Task: estimate the r²SCAN result for Ni7Pt4Te [Immm] (remark: the magnetic order is undecided).
Answer: maximum local magnetic moment 1.00 μ_B, saturation magnetisation μ_0M_s 0.47 T, unsigned degree of spin polarisation at E_F 66 % and lowest energy among non-FM spin configurations, referenced to FM 0.0 meV per magnetic atom